crystal; space group; method; electrons per atom (filled shells, Sc 3d); band centre from the Fermi level (filled shells, Sc 3d) [eV]; electrons per atom (filled shells, Rh 4d); band centre from the Fermi level (filled shells, Rh 4d) [eV]; electrons per atom (filled shells, Pd 4d); band centre from the Fermi level (filled shells, Pd 4d) [eV]
PdRh5Sc6; Immm; DFT (r2SCAN); 1.8; -2.75; 8.4; -2.97; 9.3; -3.99